Calculated properties

| Compound | Space group | Method | Conduction-band effective mass [mₑ] |
|---|---|---|---|
| LiBaAlSb2 | No. 119 | r2SCAN | 0.31 |
| K3LuBrCl5 | No. 1 | HISS | 0.45 |
| NaRb2TlI6 | R-3 | PBEsol | 0.48 |
| AuCu2VSe4 | No. 111 | r2SCAN+SOC | 1.51 |